First-principles data

| Compound | Space group | System | Method | Remark | ΔHf [eV atom⁻¹] | expt. |
|---|---|---|---|---|---|---|
| LaZnGa | Imm2, #44 | - | rMS-RPBEl | doubtful: it includes the strain energy of another functional's geometry | -0.57 | - |
| PbCd2ZnSe4 | Cm, #8 | - | PBEsol | - | -0.48 | - |
| Fe3Al4 | I4/mmm | - | PBEsol | - | -0.29 | - |
| HfNiGe | P-62m, #189 | - | PET-OMat-S (machine-learned potential) | - | -0.67 | - |
| HfSiC2 | Pmc21, #26 | - | HSE06 | doubtful: it includes the strain energy of another functional's geometry | -0.22 | - |
| Ag2Cr2O7 | C2/m | - | r2SCAN | - | -1.32 | Ag2Cr2O7 (P-1): formation enthalpy = -1218 kJ/mol (298 K) |
| Ba4TeSI2 | P-1, #2 | - | MACE-MPA-0 (machine-learned potential) | - | -1.68 | - |
| InSb4Te7 | P-3m1 | - | r2SCAN+D3(BJ) | - | -0.17 | - |
| Si4NbC3N2 | R-3m | - | SevenNet-0 (machine-learned potential) | - | -0.09 | - |
| WRuNi2Ge2 | P4mm, #99 | - | PBEsol | - | -0.03 | - |
| CrPt2Cd | P4/mmm | - | PBEsol | - | -0.29 | - |
| Sr2Si3O8 | C2/m | - | MACE-MPA-0 (machine-learned potential) | - | -2.91 | - |
| Y2AgZn4Ga3 | P-4m2, #115 | - | HSE06 | - | -0.44 | - |
| RuPdP | F-43m, #216 | - | PET-OMat-S (machine-learned potential) | - | -0.49 | - |
| RuPd2NiSi4 | Pm, #6 | - | optB88-vdW | doubtful: it includes the strain energy of another functional's geometry | -0.43 | - |
| wurtz-stannite Ag2HgGeS4 | Pmn21, #31 | - | WC | doubtful: it includes the strain energy of another functional's geometry | -0.31 | - |
| Mg2CdZn2Se5 | I-4m2 | - | LAK | doubtful: it includes the strain energy of another functional's geometry | -1.08 | - |
| TaCr5 | Cmmm, #65 | - | revTPSS | doubtful: it includes the strain energy of another functional's geometry | 0.09 | - |
| NiAg5In4 | C2/m, #12 | - | r2SCAN+rVV10 | - | 0.02 | - |
| Ba2CaS3 | P-3m1, #164 | - | r2SCAN+D3(BJ) | doubtful: it includes the strain energy of another functional's geometry | -2.47 | - |
| SrGeBr6 | Fm-3m, #225 | - | PBEsol | - | -1.05 | - |
| SrMg2As2O8 | P-3, #147 | - | MACE-MPA-0 (machine-learned potential) | - | -2.27 | - |
| Ti2AgAl3 | P63/mmc, #194 | - | vdW-DF-C09 | doubtful: it includes the strain energy of another functional's geometry | -0.29 | - |
| Eu2Au4AgSn3 | P-4m2, #115 | - | PET-OMat-S (machine-learned potential) | - | -0.54 | - |
| MgCd4S4Se | Imm2 | - | PBEsol | - | -0.76 | - |
| Ba4AgAu2Bi | R3m | R3m order with 75% unlike pairs | PBEsol | - | -0.63 | - |
| InGa6As5Sb2 | Imm2, #44 | - | PET-MAD-S 1.6 (machine-learned potential) | - | -0.35 | - |
| YScMg6 | P4/mmm | - | PBEsol | - | -0.05 | - |
| HfMnRhGe | F-43m, #216 | - | r2SCAN | - | -0.44 | - |
| TiMn2Cd | P4/mmm | - | TM | doubtful: it includes the strain energy of another functional's geometry | 0.11 | - |
| Rb2Ag2SnSe4 | C222 | - | revTPSS | doubtful: it includes the strain energy of another functional's geometry | -0.60 | - |
| Sn3AsO4F3 | R3, #146 | - | LDA | doubtful: it includes the strain energy of another functional's geometry | -1.91 | - |